DFT results

Crystal & Space group & Method & Remark & Maximum zone-center phonon frequency (no LO-TO splitting) [1/cm] \\
\hline
rhombohedral NiCu₄Al₂ & R3̄m & SevenNet-0 (machine-learned potential) & without LO-TO splitting & 360 \\
tetragonal Ti₄W₅ & I4/mmm & EAM (force field) & without LO-TO splitting & 294 \\
Cd4HgZnTe6 & P3m1 & r²SCAN & without LO-TO splitting & 181 \\
rhombohedral TlVF₆ & R3̄ & GGA-PBEsol & without LO-TO splitting & 642 \\
monoclinic Cd₂Pb₈Se₃STe₆ & Pm & PET-OMAD-S (machine-learned potential) & without LO-TO splitting & 192 \\
tetragonal FePd₃Ni₄ & I4/mmm & PET-OMat-S (machine-learned potential) & without LO-TO splitting & 252 \\
orthorhombic ZnAl₅ & Cmmm & GGA-PBEsol & without LO-TO splitting & 314 \\
hexagonal Lu₆NiIn₂ & P6̄2m & PET-OMat-S (machine-learned potential) & without LO-TO splitting & 175 \\